First-principles data

crystal	case	functional	force pulling the Ge back (at 8.43 fs) [eV/Å]	force pulling the Ge back (at 17.68 fs) [eV/Å]	force pulling the Ge back (at 25.95 fs) [eV/Å]	force pulling the Ge back (at 36.53 fs) [eV/Å]	force pulling the Ge back (at 48.42 fs) [eV/Å]	force pulling the Ge back (at 60.22 fs) [eV/Å]
bare (110) surface of rutile GeO2	recoil ejection of Ge from the surface, 15.68 eV Ge recoil perpendicular to and away from the surface, site 1.48 Å below the outermost atom, 5 Ge–O surface bonds, cell area 1.07 nm², 0 K, one run	r2SCAN molecular dynamics	4.82	2.45	1.48	4.12	4.74	3.95